C$_{20}$H$_{11}$NO$_{2}$ (C2/c); r²SCAN+rVV10; mean Bader basin volume (C): 9.9 Å³; mean Bader basin volume (H): 5.9 Å³; mean Bader basin volume (O): 18.8 Å³; mean Bader basin volume (N): 11.0 Å³
AlOF (Pnma); r2SCAN; shear modulus: 64.5 GPa; Young's modulus: 160 GPa; Poisson ratio: 0.24; density: 3.33 g/cm³; hydrostatic bulk modulus: 103 GPa; universal anisotropy index: 0.70
K$_{4}$GaBr$_{7}$ (C2); HSE06; calculated least direct gap: 3.96 eV; calculated band gap with spin-orbit coupling: 3.89 eV
Ca$_{2}$Pt$_{3}$AgSi$_{4}$ (P-4m2); r2SCAN; states at the Fermi level: 0.38 per eV per atom
Y$_{2}$CuSi$_{3}$ (Imm2); r2SCAN; mean Bader basin volume (Y): 15.5 Å³; mean Bader basin volume (Cu): 18.1 Å³; mean Bader basin volume (Si): 20.9 Å³
PtGa$_{5}$ (I4/mcm); r2SCAN (remark: metallic, and in good metals electrons carry most of the heat); bulk over shear modulus: 1.82; longitudinal sound speed: 4.41 km/s; transverse sound speed: 2.48 km/s; mean sound speed: 2.76 km/s; Debye temperature: 319 K; minimum lattice thermal conductivity: 0.79 W/(m K)
Tl2SrCrCl6 (P-1); r²SCAN+U+rVV10; electrons per atom (filled shells, Tl 6s): 2.0; band centre from the valence band top (filled shells, Tl 6s): -4.75 eV; electrons per atom (filled shells, Tl 6p): 0.7; electrons per atom (filled shells, Cr 3d): 4.6; band centre from the valence band top (filled shells, Cr 3d): -1.97 eV; electrons per atom (filled shells, Cl 3p): 5.6
BaMg4Ge2Si (P4/mmm); r2SCAN; states at the Fermi level: 0.088 per eV per atom
ZrFePt2 (P4/mmm); r2SCAN; field gradient Vzz (Zr): -1.93 ×10²¹ V/m²; field gradient's asymmetry (Zr): 0.00; quadrupole coupling size (Zr): 8.23 MHz; highest NQR line (Zr): 2.47 MHz; field gradient Vzz (Fe): 5.98 ×10²¹ V/m²; field gradient's asymmetry (Fe): 0.00
C$_{9}$H$_{18}$N$_{4}$O$_{5}$ (P2$_{1}$); r²SCAN+rVV10; formation energy: -0.46 eV per atom
C$_{12}$H$_{11}$N$_{3}$ (P2$_{1}$); r²SCAN+rVV10; mean electron effective mass: 17.00 electron masses
TiMoZn$_{6}$ (P4/mmm); r2SCAN; bulk modulus: 133 GPa